Simulation summary

Crystal	Symmetry	System	Theory	Remark	Result
Pb2Sn2CdS5	#160	-	MACE-MPA-0 (machine-learned potential)	-	elastic constant C44 25.95 GPa; Poisson's ratio (Hill average) 0.340; longitudinal speed of sound in a polycrystal 3.489 km/s; transverse speed of sound in a polycrystal 1.718 km/s; elastic Debye temperature 196.4 K
Rb3AlF6	#87	-	PET-MAD-S 1.6 (machine-learned potential)	doubtful: the cell is unstable against strain in DFT	elastic constant C44 0.34 GPa; Poisson's ratio (Hill average) 0.421
RuCuCo	#156	-	PET-OMat-S (machine-learned potential)	-	elastic constant C44 69.91 GPa; Poisson's ratio (Hill average) 0.292; longitudinal speed of sound in a polycrystal 5.542 km/s; transverse speed of sound in a polycrystal 3.001 km/s; elastic Debye temperature 430.0 K
InBi2Se4	#166	-	GFN1-xTB (tight binding)	-	elastic constant C44 17.12 GPa; Poisson's ratio (Hill average) 0.366
SrCaCd2O4	#139	-	PET-OMat-S (machine-learned potential)	-	elastic constant C44 5.69 GPa; Poisson's ratio (Hill average) 0.344
Nd2CuO4	I4/mmm	-	MACE-MPA-0 (machine-learned potential)	-	elastic constant C44 34.26 GPa; Poisson's ratio (Hill average) 0.314; longitudinal speed of sound in a polycrystal 5.482 km/s; transverse speed of sound in a polycrystal 2.854 km/s; elastic Debye temperature 395.0 K
NbIr3Al2	#123	-	PET-MAD-S 1.6 (machine-learned potential)	-	elastic constant C44 130.5 GPa; Poisson's ratio (Hill average) 0.265; longitudinal speed of sound in a polycrystal 5.259 km/s; transverse speed of sound in a polycrystal 2.973 km/s; elastic Debye temperature 405.1 K
Y2CoPt3Si4	P-4m2	-	SevenNet-0 (machine-learned potential)	-	elastic constant C44 31.67 GPa; Poisson's ratio (Hill average) 0.409; longitudinal speed of sound in a polycrystal 4.399 km/s; transverse speed of sound in a polycrystal 1.724 km/s; elastic Debye temperature 227.2 K
NiAl2	#225	-	r2SCAN	-	elastic constant C44 57.40 GPa; Poisson's ratio (Hill average) 0.293; longitudinal speed of sound in a polycrystal 6.923 km/s; transverse speed of sound in a polycrystal 3.744 km/s; elastic Debye temperature 505.4 K
Ca3YPt4	I4/mmm	-	PET-OMAD-S (machine-learned potential)	-	elastic constant C44 41.23 GPa; Poisson's ratio (Hill average) 0.338; longitudinal speed of sound in a polycrystal 3.503 km/s; transverse speed of sound in a polycrystal 1.732 km/s; elastic Debye temperature 212.3 K
Y4SiSe3	#139	-	PET-OMat-S (machine-learned potential)	-	elastic constant C44 25.73 GPa; Poisson's ratio (Hill average) 0.256; longitudinal speed of sound in a polycrystal 4.926 km/s; transverse speed of sound in a polycrystal 2.820 km/s; elastic Debye temperature 322.0 K
Zn3N2	I4/mmm	-	MACE-MPA-0 (machine-learned potential)	-	elastic constant C44 20.80 GPa; Poisson's ratio (Hill average) 0.387; longitudinal speed of sound in a polycrystal 5.334 km/s; transverse speed of sound in a polycrystal 2.287 km/s; elastic Debye temperature 336.3 K
Cr3Ni2	#123	-	PBEsol	doubtful	elastic constant C44 121.7 GPa; Poisson's ratio (Hill average) 0.342; longitudinal speed of sound in a polycrystal 5.853 km/s; transverse speed of sound in a polycrystal 2.868 km/s; elastic Debye temperature 426.8 K
PbGe3	#122	-	PET-OMat-S (machine-learned potential)	-	elastic constant C44 34.19 GPa; Poisson's ratio (Hill average) 0.262; longitudinal speed of sound in a polycrystal 3.620 km/s; transverse speed of sound in a polycrystal 2.055 km/s; elastic Debye temperature 223.2 K
ScZrSnN	#187	-	MACE-MPA-0 (machine-learned potential)	-	elastic constant C44 76.80 GPa; Poisson's ratio (Hill average) 0.263; longitudinal speed of sound in a polycrystal 5.976 km/s; transverse speed of sound in a polycrystal 3.390 km/s; elastic Debye temperature 434.0 K
IrPtNi2Al4	I4mm	-	PET-OMat-S (machine-learned potential)	-	elastic constant C44 102.1 GPa; Poisson's ratio (Hill average) 0.360; longitudinal speed of sound in a polycrystal 5.109 km/s; transverse speed of sound in a polycrystal 2.390 km/s; elastic Debye temperature 338.1 K
YIrInGa4	#123	-	SevenNet-l3i5 (machine-learned potential)	-	elastic constant C44 23.92 GPa; Poisson's ratio (Hill average) 0.374; longitudinal speed of sound in a polycrystal 3.964 km/s; transverse speed of sound in a polycrystal 1.780 km/s; elastic Debye temperature 222.6 K
Hg2CdSeTe2	#156	-	Stillinger-Weber (force field)	-	elastic constant C44 16.24 GPa; Poisson's ratio (Hill average) 0.324; longitudinal speed of sound in a polycrystal 3.071 km/s; transverse speed of sound in a polycrystal 1.566 km/s; elastic Debye temperature 165.1 K
CsIBr2 (cesium dibromoiodate(I))	#194	-	WC	-	elastic constant C44 -0.33 GPa
Ti3TaCd2C2	#156	-	PET-MAD-S 1.6 (machine-learned potential)	-	elastic constant C44 61.53 GPa; Poisson's ratio (Hill average) 0.259; longitudinal speed of sound in a polycrystal 5.399 km/s; transverse speed of sound in a polycrystal 3.078 km/s; elastic Debye temperature 413.5 K
Na2FeH4	#139	-	PET-OMat-S (machine-learned potential)	-	elastic constant C44 33.58 GPa; Poisson's ratio (Hill average) 0.171; longitudinal speed of sound in a polycrystal 6.067 km/s; transverse speed of sound in a polycrystal 3.820 km/s; elastic Debye temperature 590.5 K
Mg2Hg2SSe3	#156	same cell size and shape as Mg2Cd2SSe3	PBEsol	-	elastic constant C44 12.08 GPa; Poisson's ratio (Hill average) 0.383; longitudinal speed of sound in a polycrystal 3.592 km/s; transverse speed of sound in a polycrystal 1.564 km/s; elastic Debye temperature 176.9 K
InGa6Sb7	#160	-	MACE-MPA-0 (machine-learned potential)	-	elastic constant C44 20.51 GPa; Poisson's ratio (Hill average) 0.285; Vickers hardness (empirical estimate) 3.582 GPa; longitudinal speed of sound in a polycrystal 3.841 km/s; transverse speed of sound in a polycrystal 2.105 km/s; elastic Debye temperature 223.2 K
Cu9AuSn2	P4/mmm	-	PET-OMat-S (machine-learned potential)	-	elastic constant C44 50.71 GPa; Poisson's ratio (Hill average) 0.365; longitudinal speed of sound in a polycrystal 4.063 km/s; transverse speed of sound in a polycrystal 1.875 km/s; elastic Debye temperature 260.2 K